Calculated properties

- PdAuAl4 [R-3m], (11-20) surface, 4.2 Å thick film: PW91 (remark: doubtful: it includes the strain energy of another functional's geometry) γ_surf 1.1 J/m2
- LiAg [P6_3/mmc], (10-10) surface, 5.1 Å thick film: PET-MAD-S 1.6 (machine-learned potential) γ_surf 0.7 J/m2
- Ti2ZrCN2 [I4/mmm], (1 1 0) surface, 8.8 Å thick film: DFT (PBEsol) γ_surf 1.2 J/m2
- aluminum hydride [Pnnm], (0 1 0) surface, 7.3 Å thick film: revPBE+D3(BJ) (remark: doubtful: the cells may differ in a second way, such as a distortion that only some of them made, so their differences needn't come from the stated change) γ_surf 0.5 J/m2
- ScVSiGe [Pmc21], (010) surface, 15.2 Å film: PET-OMAD-S (machine-learned potential) γ_surf 1.9 J/m2
- Ca2Ag7 [Cmcm], (0 0 1) surface, 7.1 Å thick film: SCAN (remark: doubtful: it includes the strain energy of another functional's geometry) γ_surf 0.9 J/m2
- GeSi2N4 [P2_1/m], (0 1 0) surface, 7.4 Å thick film: PET-OMat-S (machine-learned potential) γ_surf 2.4 J/m2
- SRO [Pnma], (0 0 1) surface, 5.5 Å thick film: DFT (PBE) γ_surf 1.0 J/m2
- Zn4SSeTe2 [Cm], (0 1 0) surface, 6.3 Å thick film: SevenNet-l3i5 (machine-learned potential) γ_surf 0.3 J/m2
- GaAlNAs [P3m1], (11-20) surface, 7.2 Å thick film: DFT (PBE) γ_surf 0.1 J/m2
- Ba3Ge2 [P43212], (100) surface, 9.4 Å film: DFT (PBEsol) γ_surf 0.6 J/m2
- NiZnAl4 [I422], (1 0 0) surface, 9.1 Å thick film: DFT (PBEsol) γ_surf 1.3 J/m2
- AlB2P2As [P3m1], (11-20) surface, 8.7 Å thick film: PET-OMAD-S (machine-learned potential) γ_surf 1.0 J/m2
- ε-FeSi [P213], (001) surface, 11.1 Å film: r2SCAN meta-GGA γ_surf 2.1 J/m2
- MgZnO2 [P3m1], (11-20) surface, 8.2 Å thick film: DFT (PBE) (remark: doubtful: it includes the strain energy of another functional's geometry) γ_surf 1.3 J/m2
- dinickel silicide [Pnma], (1 0 0) surface, 7.5 Å thick film: r2SCAN meta-GGA (remark: doubtful: it includes the strain energy of another functional's geometry) γ_surf 2.0 J/m2
- GeSiO4 [P2_1/c], (0 0 1) surface, 9.4 Å thick film: r2SCAN meta-GGA (remark: doubtful: it includes the strain energy of another functional's geometry) γ_surf 1.9 J/m2
- CSi2 [Imm2], (1 0 0) surface, 6.4 Å thick film: non-SCC DFTB (tight binding) γ_surf 1.6 J/m2
- TiVMnCo [P4mm], (1 1 0) surface, 6.2 Å thick film: PET-OMat-S (machine-learned potential) γ_surf 2.3 J/m2
- HfTi [C2], (1 0 0) surface, 6.6 Å thick film: DFT-LDA (remark: doubtful: it includes the strain energy of another functional's geometry) γ_surf 2.5 J/m2
- carobbiite (potassium fluoride), (1 1 0) surface, 11.3 Å thick film: DFT (PBEsol) γ_surf 0.4 J/m2
- MoPt [Pmma], (0 0 1) surface, 9.8 Å thick film: MEAM (force field) γ_surf 2.1 J/m2
- PdNiSi2 [P4mm], (110) surface, 9.1 Å film: DFT (PBE) (remark: doubtful: it includes the strain energy of another functional's geometry) γ_surf 0.9 J/m2
- B2NP [R3m], (11-20) surface, 10.1 Å thick film: DFT (PBEsol) (remark: doubtful: it includes the strain energy of another functional's geometry) γ_surf 0.6 J/m2